{"compound": "InGaO3", "space_group": "R32, #155", "system": "ε_biax = +1% in the (0001) plane", "method": "PBEsol", "strain perpendicular to the (0001) plane [%]": -0.923}